Computed values

formula	system	functional	remark	result
the reaction MoCp(CO)2(NO)* → Mo(CO)2(NO)* + (Cp)* on Mo(110) precovered with 4.6 NH per nm²	1.75 nm² cell	r²SCAN+rVV10//rev-vdW-DF2	the same calculation in rev-vdW-DF2 missed its lab check on clean surfaces' barriers; the barrier may be far too high, as the path may not begin at the reactant's lowest pose; DFT didn't follow the whole path	apparent activation energy relative to the gas-phase reactant -3.19 eV
rhombohedral AlF3	Ca_Al defect	HSE06 hybrid DFT	the carriers may be the host's own; a charge may not be stable; a further charge may be stable; not checked against measurements	most positive thermodynamically stable charge state 1 e
surface reaction Mo(NH2)(PF3)3(ads) → Mo(PF3)3(ads) + NH2(ads) on Mo/N-terminated β-Mo2N(001)	-	rev-vdW-DF2	this method puts whole depositions too far uphill	reaction energy E_rxn, non-interacting separate adsorbates 0.65 eV
a-InGaZnO (In:Ga:Zn = 1:4:1)	In atom (bonded to 5 O; 3.07 Å from the defect) at interstitial H (charge +1; as a hydroxyl; nearest metals Ga at 2.4 Å, Ga at 2.4 Å, Ga at 2.7 Å, In at 3.1 Å and Ga at 3.1 Å)	r2SCAN meta-GGA	such values missed their lab check, which had only other elements; a learned potential made the glass	C_Q(¹¹⁵In) 152 MHz; quadrupolar asymmetry 0.52